## α-quartz SiO2
BKS (force field) results
lowest optical-branch frequency at the BZ center (negative for an imaginary mode): 169.8 cm⁻¹

## Sc5InN6 (P2/m), uniaxially strained by +1% along [010]
GGA-PBE results
lowest optical-branch frequency at the BZ center (negative for an imaginary mode): 116.8 cm⁻¹

## Pb3S2Se (I4/mmm), (001)-plane biaxial strain: +0.5%
PET-OMat-S (machine-learned potential) results
lowest optical-branch frequency at the BZ center (negative for an imaginary mode): -36.02 cm⁻¹

## antiperovskite Ca3PbO, at p = 1 GPa
PET-OMAD-S (machine-learned potential) results
lowest optical-branch frequency at the BZ center (negative for an imaginary mode): 108.1 cm⁻¹

## Tl3ClBr2 (P-6m2), (0001)-plane biaxial strain: +2.4%
PET-MAD-S 1.6 (machine-learned potential) results
lowest optical-branch frequency at the BZ center (negative for an imaginary mode): 21.34 cm⁻¹

## dhcp Al, at p = 6 GPa
GGA-PBEsol results
lowest optical-branch frequency at the BZ center (negative for an imaginary mode): 100.3 cm⁻¹

## Zr3NiSi4 (Pm)
MACE-MPA-0 (machine-learned potential) results
lowest optical-branch frequency at the BZ center (negative for an imaginary mode): 99.10 cm⁻¹

## antifluorite Na2S, (001)-plane biaxial strain: -0.8%
PET-OMat-S (machine-learned potential) results
lowest optical-branch frequency at the BZ center (negative for an imaginary mode): 178.6 cm⁻¹

## AuInBr4 (C2/m)
PET-OMat-S+D3(BJ) (machine-learned potential) results
lowest optical-branch frequency at the BZ center (negative for an imaginary mode): -50.35 cm⁻¹

## Mg3Zn3SSe5 (P3m1)
PET-OMAD-S (machine-learned potential) results
lowest optical-branch frequency at the BZ center (negative for an imaginary mode): 26.14 cm⁻¹

## Ru, at p = 8 GPa
EAM (force field) results
lowest optical-branch frequency at the BZ center (negative for an imaginary mode): 146.9 cm⁻¹

## TaMo3As4 (P-6m2)
PET-MAD-S 1.6 (machine-learned potential) results
lowest optical-branch frequency at the BZ center (negative for an imaginary mode): 94.86 cm⁻¹

## SnSi11 (Cm)
GFN1-xTB (tight binding) results
lowest optical-branch frequency at the BZ center (negative for an imaginary mode): 54.46 cm⁻¹

## CoZrP2 (P4/nmm), +3% [001] uniaxial strain, lateral dimensions fixed
MACE-MPA-0 (machine-learned potential) results
lowest optical-branch frequency at the BZ center (negative for an imaginary mode): 40.27 cm⁻¹

## Nb2AlC MAX phase (P63/mmc), at 3 GPa
GGA-PBE results
lowest optical-branch frequency at the BZ center (negative for an imaginary mode): 84.92 cm⁻¹

## YLuO3 (P3m1), +1.6% uniaxial strain along [0001]
GGA-PBEsol results
lowest optical-branch frequency at the BZ center (negative for an imaginary mode): 119.9 cm⁻¹
mean electronic dielectric constant ε_∞: 4.426
direction-averaged n(0): 2.104
birefringence Δn (n_e − n_o): -0.045

## MgSiN2 (R3m), (0001)-plane biaxial strain: +3%
DFT-LDA results
lowest optical-branch frequency at the BZ center (negative for an imaginary mode): 205.8 cm⁻¹

## NiBr2, sheet
SevenNet-0 (machine-learned potential) results
lowest optical-branch frequency at the BZ center (negative for an imaginary mode): 82.47 cm⁻¹

## La2Si2O7 (P21/m)
r²SCAN results
lowest optical-branch frequency at the BZ center (negative for an imaginary mode): 57.05 cm⁻¹
mean electronic dielectric constant ε_∞: 3.144
direction-averaged n(0): 1.773
experiment: La2Si2O7 (phase not stated): refractive index = 1.752 (at 589 nm, least principal value)

## Hf2ZrNbO8 (P2)
MACE-MPA-0 (machine-learned potential) results
lowest optical-branch frequency at the BZ center (negative for an imaginary mode): 79.54 cm⁻¹

## YLuAl2O6 (I-42m)
r²SCAN results
lowest optical-branch frequency at the BZ center (negative for an imaginary mode): -190.1 cm⁻¹

## TlBiW2O6 (Pmm2)
PET-OMat-S (machine-learned potential) results
lowest optical-branch frequency at the BZ center (negative for an imaginary mode): 16.45 cm⁻¹

## Mg4As2O9 (P-3c1)
GGA-PBE results
lowest optical-branch frequency at the BZ center (negative for an imaginary mode): 88.49 cm⁻¹

## 4H-Ag (P63/mmc)
GGA-PBEsol results
lowest optical-branch frequency at the BZ center (negative for an imaginary mode): 53.02 cm⁻¹

## HgZn2SeTe2 (P3m1), (10-10)-plane biaxial strain: +1.5%
Stillinger-Weber (force field) results
lowest optical-branch frequency at the BZ center (negative for an imaginary mode): 44.81 cm⁻¹

## BaSrRu2O6 (P4/mmm)
SevenNet-l3i5 (machine-learned potential) results
lowest optical-branch frequency at the BZ center (negative for an imaginary mode): 75.06 cm⁻¹

## WMo2N3 (C2/m)
PET-MAD-S 1.6 (machine-learned potential) results
lowest optical-branch frequency at the BZ center (negative for an imaginary mode): 105.7 cm⁻¹

## KScZr2O6 (Amm2)
MACE-MPA-0 (machine-learned potential) results
lowest optical-branch frequency at the BZ center (negative for an imaginary mode): 59.55 cm⁻¹

## HgTe (P3_221)
PET-OMat-S (machine-learned potential) results
lowest optical-branch frequency at the BZ center (negative for an imaginary mode): 18.90 cm⁻¹

## Sb2Te3, two-dimensional crystal
GGA-PBE results
lowest optical-branch frequency at the BZ center (negative for an imaginary mode): 44.35 cm⁻¹

## SnGeO4 (Cmmm)
AM05 results
lowest optical-branch frequency at the BZ center (negative for an imaginary mode): 58.35 cm⁻¹

## K4PtNiH4 (P4/mmm), -3% [110] uniaxial strain, lateral dimensions fixed
MACE-MPA-0+D3(BJ) (machine-learned potential) results
lowest optical-branch frequency at the BZ center (negative for an imaginary mode): 30.97 cm⁻¹